First-principles data

CuCm2(SO4)2(TeO3)2 in P-1 / r²SCAN+U / main component Vzz of the EFG tensor at S: 1.95 ×10²¹ V/m² / electric field gradient asymmetry η at the sulfur nucleus: 0.96 / S NQCC (absolute value): 3.28 MHz / highest nuclear quadrupole resonance frequency of sulfur: 1.88 MHz
Ga3PdRh2Sc3 in P-62m / r2SCAN / mean interband ε″ (800–2500 nm): 41
MoNbSr2O6 in P21/c / r²SCAN+U shifted to the HSE06 gap / refractive index in the long-wavelength limit: 2.39 / high-frequency relative permittivity: 5.73 / refractive index at a wavelength of 589 nm: 2.81 / long-wavelength Δn: 0.037 / birefringence at 589 nm: 0.098 / direct-transition absorption onset at α = 1 × 10⁴ cm⁻¹: 2.40 eV
C12H8N2O4Pd in P21/c / r²SCAN+rVV10 shifted to the HSE06 gap / index of refraction at 589 nm along a principal axis tilted 24° from a: 1.60 / refractive index at 589 nm at 25° to the c axis: 2.09 / RI at 589 nm (along b): 2.11
PtNiZnO4 in Imma / r²SCAN+U / per-atom electron population of the occupied Zn(3d) states: 9.9 / occupied Zn 3d band center relative to the valence band maximum: -5.74 eV / per-atom electron population of the occupied Ni(3d) states: 8.2 / occupied Ni 3d band center relative to the valence band maximum: -3.02 eV / per-atom electron population of the occupied Pt(5d) states: 7.6 / occupied Pt 5d band center relative to the valence band maximum: -4.31 eV
Nb2Zr in P63/mmc / r2SCAN / hyperbolic bandwidth: 0.00 eV / mean interband ε″ (800–2500 nm): 54
BaCdS2O8 in C2/m / r2SCAN / mean atomic volume: 15.1 A^3/atom
Ga4IrRh2La in R-3m / r2SCAN / average Bader charge of La: 1.48 e / average Bader charge of Rh: -0.85 e / average Bader charge of Ir: -0.99 e / average Bader charge of Ga: 0.30 e
Ni12Tm2P7 in P-6 / r2SCAN / bulk elastic modulus: 190 GPa
GaAu5Mg2 in I4/mmm / r2SCAN / L* value: 90 / color coordinate a*: 2 / CIELAB yellow-blue coordinate b*: 6 / CIELAB chroma C*: 6
PtY2 in Pnma / r2SCAN / optical dielectric constant (real part, 633 nm): 0.93 / imaginary part of the dielectric function at 633 nm: 19
La3RhPt8 in R-3m / r2SCAN / Bader volume averaged over La sites: 19.6 Å3 / Bader volume averaged over Rh sites: 17.4 Å3 / Bader volume averaged over Pt sites: 19.2 Å3
In2ZnBiO6 in R3 / r²SCAN shifted to the HSE06 gap / refractive index in the long-wavelength limit: 2.64 / high-frequency relative permittivity: 6.94 / refractive index at a wavelength of 589 nm: 2.18 / long-wavelength Δn: 0.344 / birefringence at 589 nm: 0.382 / direct-transition absorption onset at α = 1 × 10⁴ cm⁻¹: 1.15 eV
CdInAsS in R3m / r²SCAN+rVV10 / electron DOS mass mde: 0.067 m0 / CB effective density of states at room temperature: 4.3e+17 cm⁻³ / energy separation to the next conduction band: 1.31 eV / mh: 0.45 m0 / density of states effective mass of holes: 1.1 m0 / effective valence band density of states (300 K): 2.8e+19 cm⁻³
PaSc3Tl3Se8 in R-3m / r²SCAN+rVV10 / Pa-site μ_spin magnitude (incl. SOC): 0.82 μ_B
CoPtZn6 in Fmmm / r2SCAN / average Bader charge of Co: 0.05 e / average Bader charge of Pt: -1.11 e / average Bader charge of Zn: 0.18 e
LiPb2IrO6 in R3 / r2SCAN / nearest-neighbour bond length d(Ir–O): 1.94 Å / nearest-neighbour bond length d(Li–O): 2.05 Å / nearest-neighbour bond length d(Pb–O): 2.31 Å
PtRhLa4 in P21/m / r2SCAN / imaginary dielectric function ε2 (interband only) at 3 eV: 10 / imaginary dielectric function ε2 (interband only) at 5 eV: 8.1
Gd2ZnO4 in C2/m / HSE06 / calculated direct band gap: 4.58 eV
Ag4Au8Sb in Pmm2 / r2SCAN / ρλ along the worst axis: 23.0 ×10⁻¹⁶ Ω m²
Au2NdSi2 in I4/mmm / r2SCAN / imaginary dielectric function ε2 (interband only) at 0.5 eV: 5.4 / imaginary dielectric function ε2 (interband only) at 0.75 eV: 21 / imaginary dielectric function ε2 (interband only) at 1 eV: 27 / imaginary dielectric function ε2 (interband only) at 1.25 eV: 26 / imaginary dielectric function ε2 (interband only) at 1.5 eV: 20 / imaginary dielectric function ε2 (interband only) at 2 eV: 18
Sn2FeZr6 in P-62m / r2SCAN / net magnetization: 0.00 Bohr magnetons per atom
CoScSi3 in I4mm / r2SCAN / hyperbolic bandwidth: 0.00 eV / mean interband ε″ (800–2500 nm): 35
Mn5OF11 in P1 / r²SCAN+U / electron DOS mass mde: 2.9 m0 / CB effective density of states at room temperature: 1.2e+20 cm⁻³ / energy of the next same-spin conduction band above the lowest conduction band: 0.40 eV / separation between Ec↑ and Ec↓: 2.28 eV / mh: 2.2 m0 / density of states effective mass of holes: 2.0 m0